## rhombohedral scandium hafnium nitride (Sc8Hf6N9) [R-3m]
DFT (r2SCAN) results
remark: the magnetic order is undecided
magnetic moment per atom: 0.03 μ_B/atom

## cubic barium scandium protactinium oxide (Ba2ScPaO6) [Fm-3m]
DFT (r2SCAN) results
magnetic moment per atom: 0.00 μ_B/atom